DFT results

Crystal & Case & Theory & Remark & Binding energy E$_b$ of the hafnium 4f7/2 level with respect to the vacuum level of the surface without adsorbates (calibrated to one measured line) [eV] \\
\hline
amorphous HfO$_2$ with 6.7 OH groups/nm² & surface Hf atom (bonded to 6 O, and to O of the adsorbate; 3.1 Å below the adsorbate-free surface's top heavy atom) beside intact adsorbed SOCl2, θ = 0.84 nm⁻² & HSE06 ΔSCF on r2SCAN+rVV10 geometries & its lab check passed, but had no case like this; one small patch, and a learned potential made the glass; its calibration, in a metal, may not carry over; at best metastable, as a reacted form is lower; less sure for a transition metal in a compound & 20.93 \\